Computed values

When CoAl3 (space group P63/mmc) is calculated with r2SCAN, the interband imaginary permittivity ε″ at 3 eV is 18 and the interband imaginary permittivity ε″ at 5 eV is 17.
When Zr2Ni3Ga (space group P63/mmc) is calculated with r2SCAN, the interband imaginary permittivity ε″ at 0.5 eV is 83, the interband imaginary permittivity ε″ at 0.75 eV is 66, the interband imaginary permittivity ε″ at 1 eV is 57, the interband imaginary permittivity ε″ at 1.25 eV is 40, the interband imaginary permittivity ε″ at 1.5 eV is 34 and the interband imaginary permittivity ε″ at 2 eV is 26.
We ran r2SCAN on TaNi6Zn5 (space group Cmmm) and found that its interband imaginary permittivity ε″ at 3 eV is 15 and its interband imaginary permittivity ε″ at 5 eV is 8.7.
When HfPtSi (space group Pnma) is calculated with r2SCAN, the interband imaginary permittivity ε″ at 3 eV is 15 and the interband imaginary permittivity ε″ at 5 eV is 11.
We ran r2SCAN on TaAlGe (space group Fdd2) and found that its interband imaginary permittivity ε″ at 0.5 eV is 18, its interband imaginary permittivity ε″ at 0.75 eV is 16, its interband imaginary permittivity ε″ at 1 eV is 17, its interband imaginary permittivity ε″ at 1.25 eV is 15, its interband imaginary permittivity ε″ at 1.5 eV is 17 and its interband imaginary permittivity ε″ at 2 eV is 22.
We ran r2SCAN on Rh2PdGa2 (space group P4/mbm) and found that its interband imaginary permittivity ε″ at 3 eV is 7.5 and its interband imaginary permittivity ε″ at 5 eV is 6.2.
When Ba2Au4Zn3Sn (space group P-4m2) is calculated with r2SCAN, the interband imaginary permittivity ε″ at 3 eV is 5.6 and the interband imaginary permittivity ε″ at 5 eV is 5.5.
When ScZr3Zn4 (space group P4/mmm) is calculated with r2SCAN, the interband imaginary permittivity ε″ at 3 eV is 17 and the interband imaginary permittivity ε″ at 5 eV is 6.1.
When CaZnIn3 (space group I4mm) is calculated with r2SCAN, the interband imaginary permittivity ε″ at 3 eV is 16 and the interband imaginary permittivity ε″ at 5 eV is 3.3.
We ran r2SCAN on YPtB4 (space group I4/mmm) and found that its interband imaginary permittivity ε″ at 3 eV is 10 and its interband imaginary permittivity ε″ at 5 eV is 8.5.
We ran r2SCAN on MnFeCoGe (space group F-43m) and found that its interband imaginary permittivity ε″ at 3 eV is 15 and its interband imaginary permittivity ε″ at 5 eV is 9.1.
When TaW2Mo (space group Immm) is calculated with r2SCAN, the interband imaginary permittivity ε″ at 0.5 eV is 35, the interband imaginary permittivity ε″ at 0.75 eV is 31, the interband imaginary permittivity ε″ at 1 eV is 34, the interband imaginary permittivity ε″ at 1.25 eV is 34, the interband imaginary permittivity ε″ at 1.5 eV is 31 and the interband imaginary permittivity ε″ at 2 eV is 23.
We ran r2SCAN+rVV10 on Mg6SnBi2 (space group Immm) and found that its interband imaginary permittivity ε″ at 3 eV is 24 and its interband imaginary permittivity ε″ at 5 eV is 4.7.
We ran r2SCAN on ScNiZn5 (space group P4/mmm) and found that its interband imaginary permittivity ε″ at 3 eV is 11 and its interband imaginary permittivity ε″ at 5 eV is 6.7.
When La2RuCu3Ga4 (space group P-4m2) is calculated with r2SCAN, the interband imaginary permittivity ε″ at 3 eV is 8.5 and the interband imaginary permittivity ε″ at 5 eV is 7.2.
When TiFe3 (space group Fm-3m) is calculated with r2SCAN, the interband imaginary permittivity ε″ at 0.5 eV is 59, the interband imaginary permittivity ε″ at 0.75 eV is 48, the interband imaginary permittivity ε″ at 1 eV is 27, the interband imaginary permittivity ε″ at 1.25 eV is 20, the interband imaginary permittivity ε″ at 1.5 eV is 22 and the interband imaginary permittivity ε″ at 2 eV is 22.
We ran r2SCAN on Ba2Pd6ZnAs (space group C2/m) and found that its interband imaginary permittivity ε″ at 0.5 eV is 18, its interband imaginary permittivity ε″ at 0.75 eV is 19, its interband imaginary permittivity ε″ at 1 eV is 23, its interband imaginary permittivity ε″ at 1.25 eV is 26, its interband imaginary permittivity ε″ at 1.5 eV is 20 and its interband imaginary permittivity ε″ at 2 eV is 19.
We ran r2SCAN on ScPd5S (space group P4/mmm) and found that its interband imaginary permittivity ε″ at 3 eV is 14 and its interband imaginary permittivity ε″ at 5 eV is 8.2.
We ran r2SCAN on La6In5Sn (space group Cmmm) and found that its interband imaginary permittivity ε″ at 3 eV is 9.8 and its interband imaginary permittivity ε″ at 5 eV is 5.9.
We ran r2SCAN+rVV10 on CuAu2GeTe4 (space group I-4) and found that its interband imaginary permittivity ε″ at 3 eV is 9.6 and its interband imaginary permittivity ε″ at 5 eV is 8.2.
We ran r2SCAN on ScPd4Ag (space group C2/m) and found that its interband imaginary permittivity ε″ at 3 eV is 14 and its interband imaginary permittivity ε″ at 5 eV is 5.6.
When La6Ge2AsS3 (space group C2/m) is calculated with r2SCAN+rVV10, the interband imaginary permittivity ε″ at 0.5 eV is 2.3, the interband imaginary permittivity ε″ at 0.75 eV is 5.4, the interband imaginary permittivity ε″ at 1 eV is 9.0, the interband imaginary permittivity ε″ at 1.25 eV is 9.9, the interband imaginary permittivity ε″ at 1.5 eV is 9.4 and the interband imaginary permittivity ε″ at 2 eV is 6.5.
When TiW3 (space group Immm) is calculated with r2SCAN, the interband imaginary permittivity ε″ at 3 eV is 20 and the interband imaginary permittivity ε″ at 5 eV is 21.
When RhSn (space group P6/mmm) is calculated with r2SCAN, the interband imaginary permittivity ε″ at 0.5 eV is 10, the interband imaginary permittivity ε″ at 0.75 eV is 10, the interband imaginary permittivity ε″ at 1 eV is 11, the interband imaginary permittivity ε″ at 1.25 eV is 10, the interband imaginary permittivity ε″ at 1.5 eV is 14 and the interband imaginary permittivity ε″ at 2 eV is 20.